DFT results

Within hybrid DFT (HSE06), the (Li_i + S_O) complex in monoclinic HfO2 (remark: a level of S_O–Li_i may be missing) is found to have a binding energy (positive if they attract) (S_O(+2) + Li_i(+1) → S_O–Li_i(+3)) of -0.24 eV and a binding energy (positive if they attract) (S_O(0) + Li_i(+1) → S_O–Li_i(+1)) of 0.09 eV.
The (Si_Zr + Ga_Zr) complex in monoclinic ZrO2 was studied in hybrid DFT (HSE06), where its binding energy (positive if they attract) (Ga_Zr(0) + Si_Zr(0) → Ga_Zr–Si_Zr(0)) equals 0.96 eV and its binding energy (positive if they attract) (Ga_Zr(-1) + Si_Zr(0) → Ga_Zr–Si_Zr(-1)) equals 0.71 eV.